DFT results

crystal & symmetry & method & ρ [g/cm3] & formation energy ΔE$_{cp}$ relative to the most competing phases [meV/atom] & energy of cohesion [eV per atom] \\
\hline
NaLi$_2$NbO$_4$ & I-42m, tetragonal & DFT (r2SCAN) & 3.40 & 46 & 5.27 \\